DFT results

Compound, Symmetry, System, Method, Remark, Effective mass of electrons [m_0]
ordered MgSi₀.₅Ge₀.₅PAs, "C2, monoclinic", -, MGGAC, -, 0.37
ordered In₀.₂₅Al₀.₇₅Sb, "P1, triclinic", -, DFT-HSE06, doubtful, 0.20
Zn₂InAsN₄, "Pmn2₁, orthorhombic", -, DFT-r2SCAN, -, 0.15
ordered PbSe₀.₃₇₅Te₀.₂₅S₀.₃₇₅, "P2/m, monoclinic", -, DFT-r2SCAN, -, 0.18
MgHg2ZnSe4, I-42m, -, DFT-PBEsol, doubtful: the gap is so narrow that the bands may be inverted, 0.03
ScNbO4, C2/m, -, MS-B86bl, -, 1.04
RbNaPtC6N6, P312, -, DFT (LDA), -, 2.57
PbGe₂F₆, "C2/m, monoclinic", -, DFT (LDA), -, 0.76
germanium diiodide, "P6₃mc, hexagonal", "two-dimensional structure, 4-layer slab", rVV10, -, 0.22
TeSe₂, "C2, monoclinic", "two-dimensional structure, 2-layer slab", DFT (LDA), -, 0.56
ZnCd4S5, I-4, -, DFT-PBEsol, -, 0.12
Ba2AuO2Br, R-3m, -, DFT-PBEsol, -, 0.62
Y₂ScAlO₆, "P2₁/c, monoclinic", -, DFT-r2SCAN, -, 1.32
ordered Sn₀.₃₇₅Si₀.₁₂₅Ge₀.₅C, "Fmm2, orthorhombic", -, DFT-r2SCAN, -, 0.36
Sn₂HfSiO₆, "R3, rhombohedral", -, r2SCAN+rVV10, -, 0.96
InGa₂P₃, "C2/m, monoclinic", -, DFT-r2SCAN, doubtful, 0.26
LaBi₃In₄O₁₂, "Pm, monoclinic", -, revTPSS, -, 0.96
ordered Al₀.₂In₀.₈P₀.₄Sb₀.₆, "Cm, monoclinic", -, DFT-r2SCAN, doubtful: the gap is so narrow that the bands may be inverted, 0.05
RbAu₂PSe₄, "I222, orthorhombic", -, r2SCAN+SOC, -, 0.69
Ca₂LuSbO₆, "R3̄, rhombohedral", -, optPBE-vdW, -, 0.42
LiAuHg₄In₂S₈, "Pm, monoclinic", -, DFT-r2SCAN, -, 0.22
HfTeSe4, C2/m, "sheet, 2 layers", optB88-vdW, -, 0.14
Li₄BaAs₂, "R3̄m, rhombohedral", -, DFT-PBEsol, -, 0.39
LaHCl2, Cmcm, -, DFT-r2SCAN, -, 2.34